First-principles data

Formula	System	Functional	Remark	⁶⁷Zn quadrupole coupling constant (C_Q) [MHz]
amorphous InGaZnO4 cooled from the melt at 3 K/ps	Zn atom (bonded to 4 O at 1.87 to 2.04 Å), quenched structure 3, no defects	LAK on r2SCAN geometries	such values missed their lab check; a learned potential made the glass	-26.4
In-Ga-Zn oxide (amorphous, 1:1:2 metal atomic ratio)	Zn atom (bonded to 4 O at 1.91 to 2.05 Å), quenched structure 6, no defects	HSE06 on r2SCAN geometries	such values missed their lab check; a learned potential made the glass	-17.8